First-principles data

Task: estimate the a mean-field microkinetic model on r2SCAN+rVV10//rev-vdW-DF2 (worse than guessing on published processes) result for ABC-type thermal ALD of Mo on Mo(110) (A = MoOCl4, B = O2, C = CH3OH) (doses: 10 Pa for 2 s then 100 Pa for 10 s then 100 Pa for 10 s, with 5 s purges) (remark: this model missed its lab check; saturation is unsure, as dense layers rebuild the surface; no growth of Mo, with solid MoO2 favoured; that may be false, as this functional puts deposition too far uphill).
Answer: net number of Mo atoms deposited per unit area per cycle at 100 °C 0.00 atoms/nm², net number of Mo atoms deposited per unit area per cycle at 200 °C 0.00 atoms/nm², net number of Mo atoms deposited per unit area per cycle at 300 °C 0.00 atoms/nm² and net number of Mo atoms deposited per unit area per cycle at 400 °C 0.00 atoms/nm²

Q: What does a mean-field microkinetic model on RPBE//rev-vdW-DF2 (worse than guessing on published processes) give for thermal ALD of Mo3Si on Si-terminated Mo3Si(110) from MoO2Cl2, then SiH4, then H2 (doses: 10 Pa for 2 s then 100 Pa for 10 s then 100 Pa for 10 s, with 5 s purges) (remark: this model missed its lab check; some by-products' volatility is assumed; saturation is unsure, as dense layers rebuild the surface; no growth of Mo3Si, with solid SiO2 favoured; that may be false, as this functional puts deposition too far uphill)?
A: The net number of Mo atoms deposited per unit area per cycle at 200 °C is 0.086 atoms/nm² and the net number of Si atoms deposited per unit area per cycle at 200 °C is 0.17 atoms/nm².

Task: estimate the a mean-field microkinetic model on optB88-vdW//rev-vdW-DF2 (worse than guessing on published processes) result for the MoSi2 film grown by thermal ALD from sequential MoCl5 and SiH4 exposures, in that order, on Si-terminated tetragonal-phase MoSi2(112) (doses: 10 Pa for 2 s then 100 Pa for 10 s, with 5 s purges) (remark: this model missed its lab check; some by-products' volatility is assumed; saturation is unsure, as dense layers rebuild the surface; etching; that may be false, as this functional puts deposition too far uphill; the amount may depend on the film's assumed reach).
Answer: net number of Mo atoms deposited per unit area per cycle at 200 °C -2.5 atoms/nm², net number of Si atoms deposited per unit area per cycle at 200 °C -5.0 atoms/nm², net number of Mo atoms deposited per unit area per cycle at 300 °C -5.0 atoms/nm², net number of Si atoms deposited per unit area per cycle at 300 °C -10 atoms/nm², net number of Mo atoms deposited per unit area per cycle at 400 °C -5.0 atoms/nm² and net number of Si atoms deposited per unit area per cycle at 400 °C -10 atoms/nm²